- FeN2Tb (space group P4/mmm): DFT-r2SCAN cell volume per atom 12 Å³/atom
- YCo2B2C (space group I4/mmm): DFT-r2SCAN E_form -0.4 eV atom⁻¹
- ordered GaSe0.75S0.25 (space group P3m1): DFT-HSE06 calculated smallest direct gap 1.80 eV
- AsIrK (space group P4/nmm): DFT-r2SCAN E_form -0.5 eV atom⁻¹